First-principles data

Crystal  System  Theory  Largest Cl-Mo-N angle [degrees]  Smallest Cl-Mo-O angle [degrees]  Largest Cl-Mo-O angle [degrees]  N-Mo-O angle [degrees]  O-Mo-O angle [degrees]
gaseous MoO2Cl2(NHMe2)⁻  doublet, anion of: dichloro(dimethylamine)dioxomolybdenum  ωB97X-D3(BJ)  175  98  120  84  121